[HSE06] Sc2O2S in P-3m1, +3% biaxial strain in the (0001) plane, other dimensions held: computed band gap Eg = 3.20 eV
[HSE06] zirconium indium nitride (Zr2InN) in P63/mmc, -1.5% biaxial strain in the (0001) plane: computed band gap Eg = 0.00 eV
[HSE12] intermetallic Pt2CuAg5 in I4/mmm: computed band gap Eg = 0.00 eV
[rVV10] NbWSSe3 in P3m1, +0.8% biaxial strain in the (0001) plane: computed band gap Eg = 0.00 eV